DFT results

Within r²SCAN, Ra3SrSn2O6 (P-3m1) is found to have a Sn–O nearest-neighbor distance of 2.03 Å, a Sr–O nearest-neighbor distance of 2.43 Å and a Ra–O nearest-neighbor distance of 2.93 Å.
Cs2PuO2(OH)2 (P-1) was studied in r²SCAN, where its O–H nearest-neighbor distance equals 0.97 Å, its Pu–O nearest-neighbor distance equals 2.16 Å and its Cs–O nearest-neighbor distance equals 3.08 Å.
SrLaCuSbO6 (Pc) was studied in r²SCAN, where its Sb–O nearest-neighbor distance equals 1.96 Å, its Cu–O nearest-neighbor distance equals 1.97 Å, its La–O nearest-neighbor distance equals 2.39 Å and its Sr–O nearest-neighbor distance equals 2.46 Å.
Ag4Au3Zn4 (Imm2) was studied in r²SCAN, where its Au–Zn nearest-neighbor distance equals 2.54 Å and its Ag–Zn nearest-neighbor distance equals 2.61 Å.
La2Rh (Cmcm) was studied in r²SCAN, where its La–Rh nearest-neighbor distance equals 2.76 Å.
Within r²SCAN, SrLa12Co6 (Im-3) is found to have a nearest-neighbour Co–Co distance of 2.30 Å, a La–Co nearest-neighbor distance of 2.71 Å and a Sr–La nearest-neighbor distance of 3.93 Å.
Within r²SCAN, Ni5AuAl4 (P4/mmm) is found to have a Ni–Al nearest-neighbor distance of 2.43 Å and a Ni–Au nearest-neighbor distance of 2.68 Å.
YCo5P3 (Pnma) was studied in r²SCAN, where its Co–P nearest-neighbor distance equals 2.13 Å and its Y–P nearest-neighbor distance equals 2.78 Å.